First-principles data

compound  symmetry  system  functional  remark  formation energy E_f [eV]
Hf1 Te4 Ti1  #164  neutral hydrogen at an interstitial site, 24-site supercell, all Δμ = 0 relative to the elemental phases  LDA  doubtful: it includes the strain energy of another functional's geometry  0.3
B1 AgBr  -  neutral silver self-interstitial, Ag-rich limit, 32-atom supercell  r²SCAN  -  1.9
In2Bi  P-6m2  neutral In vacancy (11-fold site), 27-atom cell, Bi-rich  SevenNet-l3i5 (machine-learned potential)  -  0.4
O8 Ti3 Zr1  #6  neutral oxygen self-interstitial, 24-site supercell, all Δμ = 0 relative to the elemental phases  MACE-MPA-0 (machine-learned potential)  doubtful  0.9
Al2B4PN5  C222  neutral O interstitial, 24-atom cell, from the pure elements  PBEsol+D3  doubtful: it includes the strain energy of another functional's geometry  0.3
NbWS4  P-6m2  neutral Nb vacancy, 24-atom cell, from the pure elements  PBE+D3(BJ)  -  5.8
Sc2In  P63/mmc  neutral In vacancy, 36-atom cell, Sc-rich  PET-OMAD-S (machine-learned potential)  -  1.1
Al3 In5 N8  #8  neutral nitrogen-site vacancy (site 6 of 8), 32-site supercell, all Δμ = 0 relative to the elemental phases  GGA-PBEsol  -  3.1